DFT results

Task: estimate the HSE result for an In_Ga-Ca_Ga pair in beta-gallia (charge +1, spin 1, on the Ga site with 6 O at a mean 2.00 Å and the Ga site with 6 O at a mean 2.00 Å, about C1 symmetry, nucleus: O with 2 Ga at 1.90 to 2.07 Å and 1 Ca at 2.31 Å, 3.67 Å from the atom with the most spin).
Answer: principal ¹⁷O hyperfine value (smallest in size) 34.7 MHz, principal ¹⁷O hyperfine value (middle in size) 36.1 MHz, principal ¹⁷O hyperfine value (largest in size) -153 MHz and core-polarization part of the isotropic ¹⁷O hyperfine coupling 53.2 MHz

Q: What does HSE give for a Si_Hf-Si_Hf pair in zircon-type hafnium(IV) silicate (charge -1, spin 1/2, about C1 symmetry, nucleus: O with 2 Si at 1.64 to 2.07 Å and 1 Hf at 2.18 Å, 2.07 Å from the atom with the most spin) (remark: this charge is never the stable one)?
A: The principal ¹⁷O hyperfine value (smallest in size) is -42.5 MHz, the principal ¹⁷O hyperfine value (middle in size) is -42.6 MHz, the principal ¹⁷O hyperfine value (largest in size) is -74.7 MHz and the core-polarization part of the isotropic ¹⁷O hyperfine coupling is 7.94 MHz.

Q: What does HSE give for a Te_O center in monoclinic hafnium dioxide (charge -1, spin 1/2, on the O site with 3 Hf at a mean 2.08 Å, about C1 symmetry, nucleus: O with 4 Hf at 2.13 to 2.21 Å, 2.13 Å from the atom with the most spin)?
A: The principal ¹⁷O hyperfine value (smallest in size) is 3.23 MHz, the principal ¹⁷O hyperfine value (middle in size) is 5.11 MHz, the principal ¹⁷O hyperfine value (largest in size) is -5.48 MHz and the core-polarization part of the isotropic ¹⁷O hyperfine coupling is 0.87 MHz.

Task: estimate the HSE result for a Ga_Al-C_O pair in sapphire (aluminium oxide) (charge -1, spin 1/2, about C1 symmetry, nucleus: O with 4 Al at 1.86 to 1.94 Å, 2.87 Å from the atom with the most spin).
Answer: principal ¹⁷O hyperfine value (smallest in size) -6.54 MHz, principal ¹⁷O hyperfine value (middle in size) -6.57 MHz, principal ¹⁷O hyperfine value (largest in size) -14.1 MHz and core-polarization part of the isotropic ¹⁷O hyperfine coupling 1.69 MHz

Q: What does HSE give for Al on Y's site next to N on O's site in cubic Y2O3 in Ia-3 (charge +2, spin 1/2, on the Y site with 6 O at a mean 2.28 Å, about C1 symmetry, nucleus: O with 3 Y at 2.18 to 2.20 Å, 2.99 Å from the atom with the most spin)?
A: The principal ¹⁷O hyperfine value (smallest in size) is -3.01 MHz, the principal ¹⁷O hyperfine value (middle in size) is -3.07 MHz, the principal ¹⁷O hyperfine value (largest in size) is -13.6 MHz and the core-polarization part of the isotropic ¹⁷O hyperfine coupling is 2.74 MHz.

Q: What does HSE give for a N_O-F_O pair in zircon-type ZrSiO₄ (charge -1, spin 1/2, about Cs symmetry, nucleus: O with 1 Si at 1.61 Å and 2 Zr at 2.19 to 2.21 Å, 2.21 Å from the atom with the most spin, mean of 2 alike) (remark: this charge is never the stable one)?
A: The principal ¹⁷O hyperfine value (smallest in size) is 2.25 MHz, the principal ¹⁷O hyperfine value (middle in size) is 7.67 MHz, the principal ¹⁷O hyperfine value (largest in size) is 8.10 MHz and the core-polarization part of the isotropic ¹⁷O hyperfine coupling is 0.64 MHz.

Q: What does HSE give for an Oᵢ-Sn_In pair in bixbyite indium sesquioxide (charge 0, spin 1/2, on the In site with 6 O at a mean 2.19 Å, about C1 symmetry, nucleus: O with 4 In at 2.08 to 2.25 Å, 2.52 Å from the atom with the most spin) (remark: this charge is never the stable one)?
A: The principal ¹⁷O hyperfine value (smallest in size) is -1.53 MHz, the principal ¹⁷O hyperfine value (middle in size) is -1.77 MHz, the principal ¹⁷O hyperfine value (largest in size) is -16.3 MHz and the core-polarization part of the isotropic ¹⁷O hyperfine coupling is 3.76 MHz.

Q: What does HSE give for an Ag_Hf center in HfZrO₄ (hafnium zirconate) in Pc (polar orthorhombic phase, Hf and Zr in alternate (001) planes, charge +1, spin 1, about C1 symmetry, nucleus: O with 1 Ag at 2.06 Å, 1 Hf at 2.20 Å and 2 Zr at 2.20 to 2.34 Å, 2.52 Å from the atom with the most spin) (remark: a lower, rearranged state exists)?
A: The principal ¹⁷O hyperfine value (smallest in size) is -3.42 MHz, the principal ¹⁷O hyperfine value (middle in size) is -7.87 MHz, the principal ¹⁷O hyperfine value (largest in size) is -22.3 MHz and the core-polarization part of the isotropic ¹⁷O hyperfine coupling is 6.32 MHz.

Q: What does HSE give for a N_O-Al_Ge pair in hexagonal germanium oxide (charge 0, spin 1, about C1 symmetry, nucleus: O with 2 Ge at 1.73 to 1.74 Å, 2.68 Å from the atom with the most spin)?
A: The principal ¹⁷O hyperfine value (smallest in size) is -5.93 MHz, the principal ¹⁷O hyperfine value (middle in size) is -7.25 MHz, the principal ¹⁷O hyperfine value (largest in size) is -13.6 MHz and the core-polarization part of the isotropic ¹⁷O hyperfine coupling is 1.80 MHz.

Task: estimate the HSE result for Ge on Zr's site next to Si on Zr's site in monoclinic ZrO2 in P21/c (charge +1, spin 1/2, about C1 symmetry, nucleus: O with 1 Si at 1.67 Å and 2 Zr at 2.44 to 2.61 Å, 2.14 Å from the atom with the most spin).
Answer: principal ¹⁷O hyperfine value (smallest in size) -8.04 MHz, principal ¹⁷O hyperfine value (middle in size) -9.11 MHz, principal ¹⁷O hyperfine value (largest in size) -201 MHz and core-polarization part of the isotropic ¹⁷O hyperfine coupling 54.9 MHz

Q: What does HSE give for a Rh_Ti center in tetragonal strontium titanium oxide (charge +1, spin 1, about C1 symmetry, nucleus: O with 1 Ti at 1.93 Å, 1 Rh at 1.99 Å and 2 Sr at 2.67 to 2.70 Å, 1.99 Å from the atom with the most spin) (remark: some of the distortion may be the host's own)?
A: The principal ¹⁷O hyperfine value (smallest in size) is 1.94 MHz, the principal ¹⁷O hyperfine value (middle in size) is 3.04 MHz, the principal ¹⁷O hyperfine value (largest in size) is -5.56 MHz and the core-polarization part of the isotropic ¹⁷O hyperfine coupling is 1.17 MHz.

Task: estimate the HSE result for a Li_Zn-Ag_Zn pair in wurtzite zinc monoxide (charge -1, spin 1/2, about Cs symmetry, nucleus: O with 2 Zn at 1.92 Å, 1 Ag at 2.02 Å and 1 Li at 2.09 Å, 2.02 Å from the atom with the most spin).
Answer: principal ¹⁷O hyperfine value (smallest in size) 15.3 MHz, principal ¹⁷O hyperfine value (middle in size) 15.8 MHz, principal ¹⁷O hyperfine value (largest in size) -112 MHz and core-polarization part of the isotropic ¹⁷O hyperfine coupling 36.4 MHz

Task: estimate the HSE result for Ca on Sn's site in rutile SnO2 in P42/mnm (charge -1, spin 1/2, about Cs symmetry, nucleus: O with 3 Sn at 2.07 to 2.10 Å, 2.84 Å from the atom with the most spin, mean of 2 alike).
Answer: principal ¹⁷O hyperfine value (smallest in size) 1.48 MHz, principal ¹⁷O hyperfine value (middle in size) 1.74 MHz, principal ¹⁷O hyperfine value (largest in size) -10.9 MHz and core-polarization part of the isotropic ¹⁷O hyperfine coupling 3.19 MHz

Q: What does HSE give for a Va_O-Si_La pair in hexagonal lanthanum(III) oxide (charge +2, spin 1/2, on the O site with 6 La at a mean 2.73 Å, about Cs symmetry, nucleus: O with 1 Si at 1.65 Å and 3 La at 2.65 to 2.84 Å, 5.35 Å from the atom with the most spin, mean of 2 alike)?
A: The principal ¹⁷O hyperfine value (smallest in size) is -5.31 MHz, the principal ¹⁷O hyperfine value (middle in size) is -5.46 MHz, the principal ¹⁷O hyperfine value (largest in size) is -9.24 MHz and the core-polarization part of the isotropic ¹⁷O hyperfine coupling is 0.85 MHz.

Task: estimate the HSE result for a Ru_Ti center in rutile (titanium(IV) oxide) (charge 0, spin 1, about D2h symmetry, nucleus: O with 3 Ti at 1.94 to 1.98 Å, 4.58 Å from the atom with the most spin, mean of 8 alike).
Answer: principal ¹⁷O hyperfine value (smallest in size) 0.10 MHz, principal ¹⁷O hyperfine value (middle in size) 0.14 MHz, principal ¹⁷O hyperfine value (largest in size) -0.56 MHz and core-polarization part of the isotropic ¹⁷O hyperfine coupling 0.12 MHz

Task: estimate the HSE result for B on Mg's site next to N on O's site in MgO in Fm-3m (charge -1, spin 1/2, about Cs symmetry, nucleus: O with 1 B at 1.50 Å and 5 Mg at 2.10 to 2.35 Å, 1.5 Å from the atom with the most spin) (remark: this charge is never the stable one).
Answer: principal ¹⁷O hyperfine value (smallest in size) -86.4 MHz, principal ¹⁷O hyperfine value (middle in size) -88.4 MHz, principal ¹⁷O hyperfine value (largest in size) -111 MHz and core-polarization part of the isotropic ¹⁷O hyperfine coupling 3.73 MHz